DFT results

α-Sn, substitutional Nb atom (Nb_Sn), 1 in 32 by r2SCAN => unit-cell edge length a 6.559 Å, avg. dopant–NN distance (4 neighbors) 2.760 Å, volumetric strain based on volume per atom -0.370 %